Calculated properties

Calculations on an N atom (bonded to 2 C and Hf, and to Ti of the surface; one of 2 alike) of intact adsorbed Hf(NMe2)4 on hydroxylated anatase TiO2(001) at a terminal OH coverage of 4.7 nm⁻² (coverage = 0.78/nm2) with r2SCAN+rVV10 (remark: the real surface's full reconstruction is left out; at best metastable, as a reacted form is lower) yield a shortest N–C bond of 1.47 Å, a largest bond length d(N–C) of 1.48 Å, a N-Hf bond distance of 2.31 Å, a nitrogen–titanium bond distance to the surface of 2.11 Å and a height z (z = 0 at the top heavy atom of the adsorbate-free surface) of 0.6 Å.